First-principles data

According to r²SCAN, substitutional phosphorus on an tantalum site in a-Ni₅₀Ta₅₀ (mean over sites) (remark: this method missed its lab check; a learned potential made the glass; only 1 site gave a value; sites were chosen for an easy hop of the host's atom) has a vacancy-hop activation energy relative to Ta self-diffusion (migration barrier difference minus binding energy) of 0.74 eV.